DFT results

SnSi3 [Imm2], -1.6% uniaxial strain along [001] by HSE06 → volume 23.1 Å³ per atom
AgCu2PTe4 [I-42m] by r2SCAN → volume 27.0 Å³ per atom